Task: estimate the DFT-PBEsol result for Ca6NiPd2In3 in Cmmm.
Answer: longitudinal speed of sound in a polycrystal 3.960 km/s, transverse speed of sound in a polycrystal 2.163 km/s and elastic Debye temperature 250.0 K

Q: What does DFT (LDA) give for Be4Se3O in P-43m (remark: without LO-TO splitting)?
A: The top optical phonon is 655 cm-1.